Simulation summary

compound  symmetry  case  measured  functional  remark  surface energy γ [J m⁻²]
fluorite-type nickel disilicide  -  (111) facet, 9.4 Å film  -  DFT (PBE)  -  1.0
Pt1 Sn4  No. 68  (001) facet, 13.1 Å film  -  WC  doubtful: it includes the strain energy of another functional's geometry  0.9
akimotoite (MgSiO3)  R-3  (0001) surface, 9.2 Å film  -  PBE+D3  doubtful: it includes the strain energy of another functional's geometry  1.4
Pb2 Se1 Te1  No. 2  (001) facet, 14.5 Å film  -  DFT-LDA  doubtful: it includes the strain energy of another functional's geometry  0.5
B2 N1 P1  No. 156  (11-20) facet, 8.6 Å film  -  DFT (PBE)  doubtful: it includes the strain energy of another functional's geometry  -0.2
wurtzite ZnO  P63mc  (10-10) surface, 11.4 Å film  -  DFT (PBE)  -  0.8
C1 S1 Zr1  No. 12  (010) facet, 5.4 Å film  -  DFT (PBE)  -  1.2
beta-tin nitride  No. 176  (0001) facet, 6.9 Å film  -  DFT (PBEsol)  -  1.4
Ag1 Ta1  No. 129  (001) facet, 6.0 Å film  -  r2SCAN meta-GGA  -  4.3
WC-type niobium nitride  -  (11-20) facet, 8.8 Å film  -  DFT (PBEsol)  -  3.2
Au3 K2  No. 71  (100) facet, 4.8 Å film  -  r2SCAN meta-GGA  -  0.4
fluorite cadmium fluoride  No. 225  (111) facet, 12.7 Å film  -  DFT (PBE)  -  0.3
WC-type TaC  P-6m2  (11-20) surface, 9.1 Å film  TaC (phase not stated): mean surface energy 1.29 J/m² (1373 K)  DFT (PBE)  doubtful: it includes the strain energy of another functional's geometry  2.6
Al1 As3 In2  No. 156  (11-20) facet, 8.5 Å film  -  SevenNet-l3i5 (machine-learned potential)  -  0.5
arsenopyrite-type RuSbTe  -  (001) facet, 6.1 Å film  -  SevenNet-l3i5 (machine-learned potential)  -  0.7
Cd1 Mg1 S4 Zn2  No. 156  (11-20) facet, 3.9 Å film  -  DFT (PBE)  doubtful: it includes the strain energy of another functional's geometry  0.4
Mn1 Na1 P1  No. 129  (100) facet, 5.6 Å film  -  DFT (PBE)  -  0.9
Co1 Rh1  No. 12  (001) facet, 3.9 Å film  -  SevenNet-0 (machine-learned potential)  -  1.8
HfWO4  P-1  (100) surface, 10.0 Å film  -  DFT-LDA  doubtful: it includes the strain energy of another functional's geometry  2.3
K2RbCl3  I4/mmm  (110) surface, 12.7 Å film  -  DFT (PBEsol)  -  0.1
Cu1 Mg1 O3  No. 148  (0001) facet, 13.7 Å film  -  PET-OMat-S (machine-learned potential)  -  0.7
cubic barium fluoride  No. 225  (111) facet, 10.8 Å film  surface energy 0.28 J/m² (single crystal, (111) face, low temperature, cleavage)  DFT (PBEsol)  doubtful: it includes the strain energy of another functional's geometry  0.3
LaAu  Cmcm  (010) surface, 5.7 Å film  -  revPBE  -  0.8
Cs2SnCl6 (cesium hexachlorostannate)  No. 225  (111) facet, 5.8 Å film  -  revPBE  doubtful: it includes the strain energy of another functional's geometry  -0.1
β-cobalt  -  (111) facet, 16.1 Å film  Co (Fm-3m): mean surface energy 2.282 J/m² (high temperature, near melting point)  DFT (PBEsol)  -  2.5
C1 Hf2 N2 Zr1  No. 44  (010) facet, 6.8 Å film  -  DFT (PBEsol)  -  1.7
WMo  Imma  (010) surface, 4.4 Å film  -  DFT-LDA  doubtful: it includes the strain energy of another functional's geometry  3.5
rock-salt sodium iodide  -  (110) facet, 6.8 Å film  -  PBE+D3(BJ)  doubtful: it includes the strain energy of another functional's geometry  0.4
As1 Ga1 In1 P1  No. 156  (11-20) facet, 6.2 Å film  -  DFT (PBE)  -  0.5
HfZrO4  Pmmn  (010) surface, 7.2 Å film  -  DFT (PBE)  -  0.9
rock-salt zirconium nitride  -  (110) facet, 11.4 Å film  -  MACE-MPA-0 (machine-learned potential)  -  2.4
Pd1 Ru1 Si4  No. 166  (11-20) facet, 6.1 Å film  -  DFT (PBE)  -  1.1